First-principles data

compound; space group; case; theory; calculated band gap [eV]
YCoSn2; Cmcm, No. 63; -; DFT-HSE06; 0.00
Mn2CoZn; P4mm, No. 99; 2.5 GPa; HSE12s; 0.00
InGa2BN4; Pm, No. 6; -; revTPSS; 0.94
BaMg3Se4; Pm-3m, No. 221; -; WC; 0.53
AuGaI4; I-4, No. 82; in the unit cell of AgGaI4; SOGGA; 1.84
SrSiTeO6; P-6c2, No. 188; in the unit cell of BaSiTeO6; mBEEF; 3.88
La3SnO2; Fmmm, No. 69; -; DFT-HSE06; 0.00
La2Ni8SiGe; Immm, No. 71; -; optB88-vdW; 0.00
InGa3P3Sb; R3m; -; HSE12s; 0.00
Ta2ZrN3; Ima2; on the lattice of Ta2NbN3; OFR2; 0.00
Ca2SeF2; I4/mmm, No. 139; -; DFT-HSE06; 3.71
SrScPd2Al; I-4m2, No. 119; -; rVV10; 0.00
HfSnPtSe6; R3, No. 146; 1.5 GPa; HSE12s; 1.08
Y2VSbO8; I-4m2, No. 119; -; DD-RSH-CAM; 6.66
TiSiC2; P63mc; -4.5% biaxial strain in the (10-10) plane; DD-r²SCANH; 1.53
MnFe2Pb3; Cmmm, No. 65; -; HSE03; 0.00